DFT results

| Crystal | Symmetry | System | Method | Remark | Result |
|---|---|---|---|---|---|
| InGaZnO4 | P2/m | Li on Zn's site next to a vacancy of O, Ga and Zn ordered in rows, charge -1, on the O site with 1 Zn at 1.98 Å and 3 In at 2.15 to 2.17 Å, atom: Li with 4 O at 1.92 to 2.05 Å, part of the defect | r2SCAN | the vacancy's electrons may be shared out unevenly | ground-state partial charge on lithium from Bader analysis 0.86 e |
| TaSi<sub>2</sub> (tantalum disilicide) | P6<sub>2</sub>22 | vacancy-mediated Li diffusion, replacing silicon, with a silicon-site vacancy as its partner | r2SCAN | - | QTAIM (Bader) net atomic charge of Li at the saddle point 0.82 e; Li magnetic moment at the saddle point 0.0 μ_B; saddle-point relaxation volume 3.5 Å^3; minimum Li-Si distance at the transition state 2.39 Å; minimum Li-Ta distance at the transition state 2.60 Å |
| Rh (rhodium metal) | Fm-3m | vacancy-mediated Li diffusion, replacing rhodium, with a rhodium-site vacancy as its partner | r2SCAN | - | QTAIM (Bader) net atomic charge of Li at the saddle point 0.84 e; Li magnetic moment at the saddle point 0.0 μ_B; saddle-point relaxation volume -5.2 Å^3; minimum Li-Rh distance at the transition state 2.36 Å |
| lone Li atom on a substrate-free pristine 1H-WS<sub>2</sub> single layer | - | relaxed adsorption geometry | r2SCAN+rVV10 | - | electrons lost by Li according to Bader charge analysis 0.91 e; minimum Li–S distance 2.38 Å; minimum Li–W distance 3.04 Å |
| TiN | Fm-3m | Li migration by the vacancy mechanism, on Ti's site, paired with a vacancy of Ti | r2SCAN | - | QTAIM (Bader) net atomic charge of Li at the saddle point 0.87 e; Li magnetic moment at the saddle point 0.0 μ_B; saddle-point relaxation volume 0.5 Å^3; minimum Li-N distance at the transition state 1.94 Å; minimum Li-Ti distance at the transition state 2.41 Å |
| Li atom inserted into amorphous ZnSnO<sub>3</sub> | - | charge state +1, ground-state site in each structural model, averaged over models | r2SCAN | a learned potential made the glass | electrons lost by Li according to Bader charge analysis 0.91 e; total magnetisation 0 μ_B |
| one Li atom on free-standing graphene with a single C vacancy, at 4% biaxial tension | - | where it lands | r2SCAN+rVV10 | - | electrons lost by Li according to Bader charge analysis 0.90 e; m<sub>Hirshfeld</sub>(Li) 0.09 μ_B; total magnetisation 3 μ_B; minimum Li–C distance 2.11 Å |
| Ru (ruthenium metal) | P6<sub>3</sub>/mmc | cleavage fracture on a (0001) plane decorated with Li_Ru substitutional defects, 1 Li per 4 primitive in-plane unit cells (planar density 3.95 × 10¹⁴ cm⁻²), electrically neutral cell, fracture plane between layers 2.13 Å apart, Li inside the crystal before fracture | r2SCAN | - | QTAIM atomic charge q(Li) 0.84 e; minimum Li-Ru distance 2.646 Å; elongation along the sheet normal -0.06 Å |